Calculated properties

PBEsol run on Ti4HgPbC2 (P-6m2, hexagonal), (11-20) in-plane biaxial strain of +0.5% finished: V/N = 14.9 A^3/atom
PBEsol run on ZrTa3Si4 (Pmm2, orthorhombic), 1.5 GPa finished: cell parameter a = 3.375 Å, b = 7.892 Å, cell length c = 4.806 Å, ρ = 9.684 g cm⁻³, mean nearest-neighbour distance = 2.638 Å, minimum distance from Ta to its nearest neighbors = 2.618 Å